DFT results

Crystal & Method & Ti–Cl bond distance (reacting bond, first reactant) [Å] & Mayer's bond order for the reacting titanium-chlorine bond in the first-listed reactant & Hirshfeld partial charge on the Ti atom of the first reactant [e] & Length of the hydrogen–oxygen bond that reacts in the second reactant [Å] & Mayer bond order (MBO) of the reactive H–O bond in the second reactant \\
\hline
gas-phase reaction Ti(CH3O)3Cl + CH3OH → Ti(CH3O)4 + HCl & ωB97X-D3(BJ) & 2.24 & 0.97 & 0.60 & 0.96 & 0.98 \\